Computed values

formula, symmetry, system, functional, result
hexagonal AlNiPdTi, No. 187, +2% isotropic strain within the (10-10) plane, r2SCAN, E_strain 9.104 meV/atom; half-trace of the in-plane stress tensor (compression negative) 4.995 GPa
orthorhombic B2FeMo, No. 38, -, PBEsol, N(E) within ~0.2 eV of EF 0.560 states/eV per atom; ⟨vF⟩ 3.319 10⁵ m/s; spin polarisation in the vicinity of the Fermi level -20.62 %; largest on-site spin moment 1.612 μB
rhombohedral Ag3F7Sn, No. 160, -, PET-MAD-S 1.6 (machine-learned potential), "C44 16.63 GPa; Hill-averaged Poisson ratio 0.377; speed of sound (longitudinal, polycrystalline) 3.558 km s⁻¹; transverse elastic wave velocity in the polycrystal 1.580 km s⁻¹; θD from the mean sound velocity 220.5 K"
rhombohedral GeH12SiSr2, No. 166, "(0001) biaxial strain, ε∥ = +2.4%, ε⊥ = 0", PBEsol, electron effective mass m* 0.30 mₑ
triclinic C8H6BrN3O2, No. 2, +1.2% isotropic strain within the (001) plane, r2SCAN+D3(BJ), d_max from Br to its first coordination shell 1.895 Å; lattice strain Δd/d0 of the (001) planes -0.872 %
trigonal Pd2ScTe3, No. 164, -, HSE06, formation energy -0.70 eV/atom
cubic Cs2F6Sn, No. 225, -, r2SCAN, εs 5.8
rhombohedral C2N2NbTi3, No. 166, at 6 gigapascals, SOGGA, N(E) within ~0.2 eV of EF 0.348 states/eV per atom